We ran DFT-r2SCAN on Fe4NbZr in P-3m1 and found that its saturation magnetic polarisation Js is 1.10 T and its spin polarization ratio at the Fermi level is 30 %.
When CsCuCo2Cl8 in R-3 is calculated with r2SCAN+U+rVV10, the saturation magnetic polarisation Js is 0.16 T.